DFT results

1. silicon tetrachloride (SiCl₄) [#217], at 0.5 GPa: r2SCAN+D3(BJ) absorption edge at α = 10 μm⁻¹ 6.948 eV, R at 589 nm 6.299 %, refractive index at a wavelength of 589 nm 1.670, imaginary refractive index (589 nm) 0.000, refractive index at a wavelength of 193 nm 2.036, imaginary refractive index (193 nm) 0.001
2. Br₄I₂K₂Ti [#12], at 6 GPa: r2SCAN meta-GGA absorption edge at α = 10 μm⁻¹ 1.538 eV, R at 589 nm 24.93 %, refractive index at a wavelength of 589 nm 2.350, imaginary refractive index (589 nm) 1.140, refractive index at a wavelength of 193 nm 1.940, imaginary refractive index (193 nm) 0.360
3. As₂BaO₈Ti [#12]: DD-PBE0 absorption edge at α = 10 μm⁻¹ 6.076 eV, R at 589 nm 7.967 %, refractive index at a wavelength of 589 nm 1.786, imaginary refractive index (589 nm) 0.000, refractive index at a wavelength of 193 nm 2.541, imaginary refractive index (193 nm) 0.634
4. AlCs₂H₆Li [#225], constrained to the Rb₂LiAlH₆ lattice: r2SCAN meta-GGA absorption edge at α = 10 μm⁻¹ 5.033 eV, R at 589 nm 11.96 %, refractive index at a wavelength of 589 nm 2.057, imaginary refractive index (589 nm) 0.000, refractive index at a wavelength of 193 nm 2.815, imaginary refractive index (193 nm) 1.544
5. stannite copper zinc silicon sulfide, +1.6% equibiaxial strain in (110): r2SCAN meta-GGA absorption edge at α = 10 μm⁻¹ 2.977 eV, R at 589 nm 23.77 %, refractive index at a wavelength of 589 nm 2.900, imaginary refractive index (589 nm) 0.084, refractive index at a wavelength of 193 nm 2.498, imaginary refractive index (193 nm) 1.476
6. Mg2Ta2O7 [C2/m], -1.5% uniaxial strain along [100]: mBJ absorption edge at α = 10 μm⁻¹ 5.839 eV, R at 589 nm 7.830 %, refractive index at a wavelength of 589 nm 1.777, imaginary refractive index (589 nm) 0.000, refractive index at a wavelength of 193 nm 2.192, imaginary refractive index (193 nm) 0.546
7. BrF₂Na [#166]: HSE06 hybrid DFT absorption edge at α = 10 μm⁻¹ 6.695 eV, R at 589 nm 4.712 %, refractive index at a wavelength of 589 nm 1.554, imaginary refractive index (589 nm) 0.000
8. As₂B₃GaNP [#8]: MGGAC absorption edge at α = 10 μm⁻¹ 3.348 eV, R at 589 nm 26.65 %, refractive index at a wavelength of 589 nm 3.132, imaginary refractive index (589 nm) 0.079, refractive index at a wavelength of 193 nm 3.070, imaginary refractive index (193 nm) 2.705
9. MnO₈Sc₂Te [#65], FM spin arrangement: TPSSh absorption edge at α = 10 μm⁻¹ 3.334 eV, R at 589 nm 16.05 %, refractive index at a wavelength of 589 nm 2.337, imaginary refractive index (589 nm) 0.002, refractive index at a wavelength of 193 nm 2.068, imaginary refractive index (193 nm) 0.846
10. ordered Zr₀.₅Ti₀.₅PdSi [#160], +0.8% equibiaxial strain in (11-20): HSE06 hybrid DFT absorption edge at α = 10 μm⁻¹ 1.984 eV, R at 589 nm 50.61 %, refractive index at a wavelength of 589 nm 5.723, imaginary refractive index (589 nm) 1.073, refractive index at a wavelength of 193 nm 2.019, imaginary refractive index (193 nm) 2.167
11. ordered In₀.₅Ga₀.₃₇₅Al₀.₁₂₅As [#115]: HSE06 hybrid DFT absorption edge at α = 10 μm⁻¹ 2.203 eV, imaginary refractive index (193 nm) 2.568
12. AsO₆SbSr [#163]: HSE06 hybrid DFT absorption edge at α = 10 μm⁻¹ 5.924 eV, R at 589 nm 7.935 %, refractive index at a wavelength of 589 nm 1.784, imaginary refractive index (589 nm) 0.000, refractive index at a wavelength of 193 nm 2.158, imaginary refractive index (193 nm) 0.293